First-principles data

We ran r²SCAN on Mg8NiPt2 (C2/m) and found that its real relative permittivity (n² − k²) at 633 nm is -15 and its imaginary relative permittivity (2nk) at 633 nm is 18.
When Tl₂PaSb₂Se₆ (C2/m, monoclinic) is calculated with r2SCAN+rVV10, the electron m* at 14° relative to [101̄] is 0.34 m_0, the effective mass of electrons along the crystallographic b axis is 0.91 m_0 and the electron m* at 7° relative to [101] is 1.3 m_0.
When Rb4Fe2S5 (P-1) is calculated with r2SCAN+rVV10, the largest sphere-integrated spin magnetic moment is 3.44 μB.
When Hf₃Au (Pm3̄n, cubic) is calculated with r²SCAN, the volume per atom is 20.1 Å3/atom.
When Cs₂MgZn₃F₁₂ (R3̄m, rhombohedral) is calculated with r²SCAN, the ρλ along the worst axis is 121 ×10⁻¹⁶ Ω m² and the current spin polarization is -100 %.
When RbSnIO6 (P6322) is calculated with HSE, the theoretical energy band gap is 4.18 eV.
When Mn₅OF₁₁ (P1, triclinic) is calculated with HSE, the magnitude of the largest Mn magnetic moment within atomic spheres is 4.11 μB and the magnitude of the largest F magnetic moment within atomic spheres is 0.11 μB.
We ran r²SCAN on Sr₂GaGe₃ (Cm, monoclinic) and found that its reflectivity for light of wavelength 450 nm is 46 %, its reflectivity for light of wavelength 550 nm is 42 %, its reflectivity for light of wavelength 633 nm is 39 % and its reflectivity for light of wavelength 650 nm is 38 %.
We ran HSE on TlGaUCl₆ (P3̄1c, trigonal) and found that its theoretical energy band gap is 2.70 eV.
When Ca₃Be₆(B₃O₁₀)(BO₃)₂F (P6₃/m, hexagonal) is calculated with r2SCAN+SOC, the valence-band spin splitting Δ_v is 0.00 meV, the spin-splitting coefficient α_VB is 0.00 eV Å, the CB spin splitting is 0.00 meV and the spin-splitting parameter α of the conduction band is 0.00 eV Å.
When Rb2VO3 (Cmcm) is calculated with r2SCAN+SOC, the spin magnetization is 0.11 T.
When Pd₂PtSn (F4̄3m, cubic) is calculated with r²SCAN, the N(E_F) including spin-orbit coupling is 0.42 per eV per atom.